First-principles data

[PBEsol] NbVO5 (niobium vanadium oxide) (space group Cm, monoclinic), (001)-plane biaxial strain: +0.8% (remark: without LO-TO splitting): maximum zone-center phonon frequency (no LO-TO splitting) = 951 1/cm
[r2SCAN] YPdInO4 (yttrium palladium indium oxide) (space group I4mm, tetragonal) (remark: doubtful: it includes the strain energy of another functional's geometry): formation energy = -2.01 eV per atom